Calculated properties

| formula | space group | functional | result |
|---|---|---|---|
| Sn4SbTe7 | P-3m1 | r2SCAN+rVV10 | width of the hyperbolic range of photon energy 0.00 eV; chroma C* 1; lightness L* 80; redness a* 1; yellowness b* 0.0; least plasma energy over polarisations 2.13 eV |
| Sr2InGe | P2_1/m | r2SCAN | width of the hyperbolic range of photon energy 0.28 eV; chroma C* 1; lightness L* 72.6; redness a* 1; yellowness b* -1; least plasma energy over polarisations 1.09 eV |
| WRe2B | Cmcm | r2SCAN | width of the hyperbolic range of photon energy 0.00 eV; chroma C* 5; lightness L* 79.7; redness a* 1; yellowness b* 5; least plasma energy over polarisations 3.82 eV |
| TiTaMo | I4mm | r2SCAN | width of the hyperbolic range of photon energy 0.00 eV; chroma C* 1; lightness L* 79; redness a* 0.00; yellowness b* 1; least plasma energy over polarisations 3.79 eV |
| Sc4GaTe3 | P2/c | r2SCAN+rVV10 | width of the hyperbolic range of photon energy 0.00 eV; chroma C* 5; lightness L* 67; redness a* 2; yellowness b* 5; least plasma energy over polarisations 2.67 eV |
| Pd2Al13 | I4/m | r2SCAN | width of the hyperbolic range of photon energy 0.00 eV; chroma C* 1; lightness L* 92; redness a* 0.00; yellowness b* 1; least plasma energy over polarisations 6.16 eV |
| HfMnGe | Pnma | r2SCAN | width of the hyperbolic range of photon energy 0.00 eV; chroma C* 1; lightness L* 75; redness a* 1; yellowness b* 0.0; share of sunlight that a flat surface absorbs 48 % |
| YIn2Sn | P4/mmm | r2SCAN | width of the hyperbolic range of photon energy 0.00 eV; chroma C* 1; lightness L* 87; redness a* -1; yellowness b* 0.0; least plasma energy over polarisations 6.66 eV |